Simulation summary

PBE+U gives Sb2Fe2Ga2O9 (space group Pbam) a maximum atom-resolved spin moment of 4.300 Bohr magnetons.